tetragonal Y2Ti2O5Se2 (space group No. 139) by HSE06 + SOC => Seebeck coefficient at zero doping and 600 K with 1/τ(E) ∝ DOS(E) 419 μV/K, Seebeck coefficient at zero doping and 900 K with 1/τ(E) ∝ DOS(E) 124 μV/K
L12 Pt3Pb by HSE06 + SOC => Seebeck coefficient at zero doping and 300 K with 1/τ(E) ∝ DOS(E) -68 μV/K, Seebeck coefficient at zero doping and 600 K with 1/τ(E) ∝ DOS(E) -85 μV/K, Seebeck coefficient at zero doping and 900 K with 1/τ(E) ∝ DOS(E) -83 μV/K